Computed values

[r2SCAN] LiF (P63/mmc): reduction limit against Li = 0.00 V, capacity for Li of the first step of oxidation = 1033 mAh/g, capacity for Li of the first step of reduction = 0 mAh/g